PET-OMat-S (machine-learned potential) run on KNbS₂ (#187) finished: c44 = 37.85 GPa, νH = 0.278, longitudinal sound velocity vl (polycrystalline) = 5.609 km s⁻¹, polycrystalline shear wave velocity = 3.113 km s⁻¹, θD^el = 376.8 K
SevenNet-l3i5 (machine-learned potential) run on Mg3Y3PtCu2 (P-62m) finished: c44 = 29.24 GPa, νH = 0.383, longitudinal sound velocity vl (polycrystalline) = 3.985 km s⁻¹, polycrystalline shear wave velocity = 1.737 km s⁻¹, θD^el = 209.9 K
PET-OMat-S (machine-learned potential) run on Ti₂AgAl₃ (#194) finished: c44 = 57.72 GPa, νH = 0.251, longitudinal sound velocity vl (polycrystalline) = 6.501 km s⁻¹, polycrystalline shear wave velocity = 3.750 km s⁻¹, θD^el = 487.4 K
SevenNet-l3i5 (machine-learned potential) run on Sr₄Ga₂C (#141) finished: c44 = 22.10 GPa, νH = 0.255, longitudinal sound velocity vl (polycrystalline) = 3.877 km s⁻¹, polycrystalline shear wave velocity = 2.223 km s⁻¹, θD^el = 235.1 K
Stillinger-Weber (force field) run on ordered Cd₀.₆Zn₀.₄S₀.₂Te₀.₈ (#160) finished: c44 = 20.16 GPa, νH = 0.312, longitudinal sound velocity vl (polycrystalline) = 3.700 km s⁻¹, polycrystalline shear wave velocity = 1.933 km s⁻¹, θD^el = 208.3 K
PET-OMAD-S (machine-learned potential) run on BaPdGa6 (P4/mmm) finished: c44 = 28.44 GPa, νH = 0.298, longitudinal sound velocity vl (polycrystalline) = 3.864 km s⁻¹, polycrystalline shear wave velocity = 2.072 km s⁻¹, θD^el = 254.7 K
PET-OMat-S (machine-learned potential) run on Li2Ba2AsBi (P-6m2) finished: c44 = 24.11 GPa, νH = 0.200, longitudinal sound velocity vl (polycrystalline) = 3.395 km s⁻¹, polycrystalline shear wave velocity = 2.079 km s⁻¹, θD^el = 217.9 K
PET-MAD-S 1.6 (machine-learned potential) run on Ta₈Pt (#139) finished: c44 = 64.73 GPa, νH = 0.344, longitudinal sound velocity vl (polycrystalline) = 3.617 km s⁻¹, polycrystalline shear wave velocity = 1.764 km s⁻¹, θD^el = 226.9 K
PBEsol run on La₃Mg₄Y (#123) finished: c44 = 40.96 GPa, νH = 0.255
PBEsol run on In₄Ga₂P₅As (#156) finished: c44 = 31.50 GPa, νH = 0.279, empirically estimated Vickers hardness = 5.330 GPa, longitudinal sound velocity vl (polycrystalline) = 4.918 km s⁻¹, polycrystalline shear wave velocity = 2.722 km s⁻¹, θD^el = 312.7 K
MACE-MPA-0 (machine-learned potential) run on RhCo₅ (#189) finished: c44 = 74.51 GPa, νH = 0.304, longitudinal sound velocity vl (polycrystalline) = 5.830 km s⁻¹, polycrystalline shear wave velocity = 3.095 km s⁻¹, θD^el = 455.4 K
EAM (force field) run on Pt₃Ni₅ (#123) finished: c44 = 92.37 GPa, νH = 0.366, longitudinal sound velocity vl (polycrystalline) = 4.231 km s⁻¹, polycrystalline shear wave velocity = 1.947 km s⁻¹, θD^el = 285.0 K
PET-OMat-S (machine-learned potential) run on HoCsSe₂ (#166) finished: c44 = 21.37 GPa, νH = 0.243, longitudinal sound velocity vl (polycrystalline) = 3.319 km s⁻¹, polycrystalline shear wave velocity = 1.935 km s⁻¹, θD^el = 199.7 K
PET-OMat-S (machine-learned potential) run on Ca₄CdSn₂ (#166) finished: c44 = 22.10 GPa, νH = 0.214, longitudinal sound velocity vl (polycrystalline) = 4.048 km s⁻¹, polycrystalline shear wave velocity = 2.440 km s⁻¹, θD^el = 253.5 K
PET-MAD-S 1.6 (machine-learned potential) run on ordered TiGa₀.₅Al₁.₅ (#166), with the lattice vectors of Hf₂GaAl₃ finished: c44 = 64.79 GPa, νH = 0.166, longitudinal sound velocity vl (polycrystalline) = 6.388 km s⁻¹, polycrystalline shear wave velocity = 4.044 km s⁻¹, θD^el = 517.4 K
PBEsol run on In₄GeBi₂Te (#121) finished: c44 = 21.09 GPa, νH = 0.314, longitudinal sound velocity vl (polycrystalline) = 3.067 km s⁻¹, polycrystalline shear wave velocity = 1.597 km s⁻¹, θD^el = 162.5 K
SevenNet-l3i5 (machine-learned potential) run on Ti₂Co₃Mg₂ (#160) finished: c44 = 24.96 GPa, νH = 0.399, longitudinal sound velocity vl (polycrystalline) = 4.910 km s⁻¹, polycrystalline shear wave velocity = 2.014 km s⁻¹, θD^el = 279.3 K
CHGNet 0.3.0 (machine-learned potential) run on BaMoV₂O₈ (#164) finished: c44 = 7.83 GPa, νH = 0.394, longitudinal sound velocity vl (polycrystalline) = 3.918 km s⁻¹, polycrystalline shear wave velocity = 1.640 km s⁻¹, θD^el = 214.7 K
MACE-MPA-0 (machine-learned potential) run on Y₃O₂ (#166) finished: c44 = 48.02 GPa, νH = 0.256, longitudinal sound velocity vl (polycrystalline) = 5.267 km s⁻¹, polycrystalline shear wave velocity = 3.015 km s⁻¹, θD^el = 381.1 K
PET-OMat-S (machine-learned potential) run on Ca₂MgPt₄Ge₃ (#115) finished: c44 = 35.95 GPa, νH = 0.393, longitudinal sound velocity vl (polycrystalline) = 3.646 km s⁻¹, polycrystalline shear wave velocity = 1.531 km s⁻¹, θD^el = 192.3 K
PET-OMAD-S (machine-learned potential) run on CaMgSb₂ (#139) finished: c44 = 26.42 GPa, νH = 0.188, longitudinal sound velocity vl (polycrystalline) = 3.982 km s⁻¹, polycrystalline shear wave velocity = 2.468 km s⁻¹, θD^el = 271.2 K
PET-OMat-S (machine-learned potential) run on TaV5 (P-3m1) finished: c44 = 33.39 GPa, νH = 0.443, longitudinal sound velocity vl (polycrystalline) = 4.777 km s⁻¹, polycrystalline shear wave velocity = 1.527 km s⁻¹, θD^el = 213.3 K
PET-OMat-S (machine-learned potential) run on Ta₅Mo₂ (#166) finished: c44 = 60.04 GPa, νH = 0.385, longitudinal sound velocity vl (polycrystalline) = 4.277 km s⁻¹, polycrystalline shear wave velocity = 1.851 km s⁻¹, θD^el = 240.0 K
PET-OMat-S (machine-learned potential) run on NbCo₂Al (#123) finished: c44 = 100.3 GPa, νH = 0.304, longitudinal sound velocity vl (polycrystalline) = 6.233 km s⁻¹, polycrystalline shear wave velocity = 3.308 km s⁻¹, θD^el = 469.0 K
PET-OMat-S+D3(BJ) (machine-learned potential) run on Cd₂Al₂Te₄Se (#164) finished: c44 = 9.23 GPa, νH = 0.341
PET-OMat-S (machine-learned potential) run on V4InC2As (P-6m2) finished: c44 = 123.6 GPa, νH = 0.229, longitudinal sound velocity vl (polycrystalline) = 6.670 km s⁻¹, polycrystalline shear wave velocity = 3.955 km s⁻¹, θD^el = 558.2 K
PET-OMat-S (machine-learned potential) run on Pt₂Cu₂Zn (#166) finished: c44 = 40.79 GPa, νH = 0.338, longitudinal sound velocity vl (polycrystalline) = 4.230 km s⁻¹, polycrystalline shear wave velocity = 2.095 km s⁻¹, θD^el = 290.6 K
MACE-MPA-0 (machine-learned potential) run on TlYbO₂ (#166) (remark: doubtful: it relaxed to a cell whose proportions differ from the given one's by over 8%) finished: c44 = 25.35 GPa, νH = 0.355, longitudinal sound velocity vl (polycrystalline) = 3.511 km s⁻¹, polycrystalline shear wave velocity = 1.662 km s⁻¹, θD^el = 226.3 K
SevenNet-0 (machine-learned potential) run on CoPt₂Pd₃ (#155) finished: c44 = 43.56 GPa, νH = 0.378, longitudinal sound velocity vl (polycrystalline) = 4.179 km s⁻¹, polycrystalline shear wave velocity = 1.852 km s⁻¹, θD^el = 252.8 K
PET-MAD-S 1.6 (machine-learned potential) run on ordered Cs₀.₅K₀.₅TlPb (#99) finished: c44 = 5.70 GPa, νH = 0.267, longitudinal sound velocity vl (polycrystalline) = 1.834 km s⁻¹, polycrystalline shear wave velocity = 1.034 km s⁻¹, θD^el = 100.3 K
PET-OMAD-S (machine-learned potential) run on CaAu₄Ag₂ (#139) finished: c44 = 17.65 GPa, νH = 0.377, longitudinal sound velocity vl (polycrystalline) = 3.323 km s⁻¹, polycrystalline shear wave velocity = 1.479 km s⁻¹, θD^el = 186.6 K
MACE-MPA-0 (machine-learned potential) run on Sr₂Rh₄NiSb₃ (#115) finished: c44 = 34.81 GPa, νH = 0.354, longitudinal sound velocity vl (polycrystalline) = 3.969 km s⁻¹, polycrystalline shear wave velocity = 1.887 km s⁻¹, θD^el = 228.7 K